Computed values

1. C-type Y2O3: the study of doping limits (r²SCAN, against HSE06's band edges) p-type Fermi level limit above E_v 0.64 eV, n-type doping limit (E_CBM − E_F) 0.02 eV, doping limit (lesser of n-type and p-type) 0.02 eV
2. La3BiO6 (Ia-3): the study of doping limits (r²SCAN, against HSE06's band edges) p-type Fermi level limit above E_v 0.66 eV, n-type doping limit (E_CBM − E_F) 2.03 eV
3. Zn5SeS4 (I-4): the study of doping limits (r²SCAN+rVV10, against HSE06's band edges) p-type Fermi level limit above E_v -0.31 eV, n-type doping limit (E_CBM − E_F) 0.16 eV
4. scheelite-type CaWO4: the study of doping limits (r²SCAN, against HSE06's band edges) p-type Fermi level limit above E_v 1.40 eV, n-type doping limit (E_CBM − E_F) 0.49 eV
5. Cu2HgGeSeS3 (Pmn21): the study of doping limits (r²SCAN, against HSE06's band edges) p-type Fermi level limit above E_v 0.14 eV, n-type doping limit (E_CBM − E_F) 0.198 eV
6. In3AlO6 (R-3): the study of doping limits (r²SCAN, against HSE06's band edges) p-type Fermi level limit above E_v 0.95 eV, n-type doping limit (E_CBM − E_F) -1.39 eV
7. CaB2C6 (Cmcm): the study of doping limits (r²SCAN, against HSE06's band edges) p-type Fermi level limit above E_v 0.43 eV, n-type doping limit (E_CBM − E_F) -0.35 eV, max(n-type doping limit below CBM, p-type doping limit above VBM) 0.43 eV